[PBEsol on HSE06 geometries] monoclinic hafnium oxide in P2_1/c, pair made of W replacing Hf and Ba replacing Hf, charge +1, spin 1/2, about C1 symmetry (remark: a lower, rearranged state exists): net unpaired spin on all barium atoms combined = 0.03 electrons, net unpaired spin on all hafnium atoms combined = -0.01 electrons, net unpaired spin on all oxygen atoms combined = 0.99 electrons, net unpaired spin on all tungsten atoms combined = 0.00 electrons